{"formula": "Sc single atom + V_S(top) in free-standing 1T-ZrS2 monolayer", "case": "at the site where it settles coming from above", "xc": "r²SCAN+rVV10", "net Bader charge of Sc [e]": 1.21, "Hirshfeld-partitioned spin magnetization on Sc [μ_B]": 0.40, "total magnetic moment [μ_B]": 1, "minimum Sc–S distance [Å]": 2.42, "minimum Sc–Zr distance [Å]": 3.19}
{"formula": "cubic platinum (Pt)", "sg": "Fm-3m", "case": "Sc_Pt at the (111) intrinsic stacking fault", "xc": "r2SCAN", "net atomic charge of Sc from Bader analysis, site nearest the fault plane [e]": 1.71, "nearest-neighbour distance of Sc at the site closest to the fault plane [Å]": 2.779, "QTAIM charge of Sc at a site remote from the fault [e]": 1.70, "nearest-neighbor distance of Sc far from the fault [Å]": 2.772, "V_rel (far from the fault) [Å^3]": 2.0}
{"formula": "scandium interstitial in amorphous Si3N4", "case": "charge state q = +2, lowest-energy site per supercell, averaged over supercells", "xc": "r2SCAN", "remark": "a learned potential made the glass; the guest binds to a flaw of the glass in some cells; an electronic state is unsure", "net Bader charge of Sc [e]": 1.81, "total magnetic moment [μ_B]": 1}
{"formula": "cubic scandia", "sg": "Ia-3", "case": "nitrogen–vacancy complex (N_O–V_O), in the q = +1 charge state", "xc": "r2SCAN", "Bader atomic charge at a single Sc site (distance to defect centre: 1.7 Å) [e]": 1.93, "mean Bader charge on 2 Sc atoms at 2.8 Å from the defect centre [e]": 2.04, "Bader atomic charge at a single Sc site (distance to defect centre: 2.9 Å) [e]": 2.03, "Bader atomic charge at a single Sc site (distance to defect centre: 3.0 Å) [e]": 2.03, "Bader atomic charge at a single O site (distance to defect centre: 3.0 Å) [e]": -1.41, "Bader atomic charge at a single O site (distance to defect centre: 3.1 Å) [e]": -1.41}
{"formula": "cubic gold (Au)", "sg": "Fm-3m", "case": "Sc_Au at the (111) intrinsic stacking fault", "xc": "r²SCAN (VASP)", "net atomic charge of Sc from Bader analysis, site nearest the fault plane [e]": 1.7, "minimum Sc–Au separation for the site nearest the fault plane [Å]": 2.900, "off-center displacement of Sc at the site closest to the fault plane [Å]": 0.01, "QTAIM charge of Sc at a site remote from the fault [e]": 1.7, "d_min(Sc–Au) far from the fault [Å]": 2.900, "Sc off-site displacement (far from the fault plane) [Å]": 0.00}
{"formula": "single Sc atom on freestanding pristine monolayer WSe2 in the 1H phase", "case": "at its adsorption site", "xc": "r²SCAN+rVV10", "net Bader charge of Sc [e]": 0.91, "Hirshfeld-partitioned spin magnetization on Sc [μ_B]": 1.66, "total magnetic moment [μ_B]": 3, "minimum Sc–Se distance [Å]": 2.68, "minimum Sc–W distance [Å]": 3.51}
{"formula": "cubic carbon (C)", "sg": "Fd-3m", "case": "Sc_C at the (111) intrinsic stacking fault, in the q = -1 charge state", "xc": "r²SCAN (VASP)", "net atomic charge of Sc from Bader analysis, site nearest the fault plane [e]": 1.5, "minimum Sc–C separation for the site nearest the fault plane [Å]": 1.910, "off-center displacement of Sc at the site closest to the fault plane [Å]": 0.08, "QTAIM charge of Sc at a site remote from the fault [e]": 1.4, "d_min(Sc–C) far from the fault [Å]": 1.887, "Sc off-site displacement (far from the fault plane) [Å]": 0.05}
{"formula": "Sc (single atom) / pristine free-standing graphene", "case": "at its adsorption site", "xc": "r²SCAN+rVV10", "net Bader charge of Sc [e]": 0.93, "minimum Sc–C distance [Å]": 2.44}